{"compound": "Ti₄O₅", "space_group": "#87", "method": "r²SCAN", "D(E) averaged from about 0.2 eV below to about 0.2 eV above E_F [states/eV per atom]": 0.429}
{"compound": "Mg3PtPd", "space_group": "Cmcm", "method": "r2SCAN+SOC", "D(E) averaged from about 0.2 eV below to about 0.2 eV above E_F [states/eV per atom]": 0.348}
{"compound": "Zr₃PtPd₂Al₃", "space_group": "#189", "system": "(10-10) surface plane, 11.9 Å thin film", "method": "r2SCAN+SOC", "D(E) averaged from about 0.2 eV below to about 0.2 eV above E_F [states/eV per atom]": 0.626}
{"compound": "Nb₂Ru", "space_group": "#139", "method": "HSE", "D(E) averaged from about 0.2 eV below to about 0.2 eV above E_F [states/eV per atom]": 0.559, "average v_F [10⁵ m/s]": 5.448}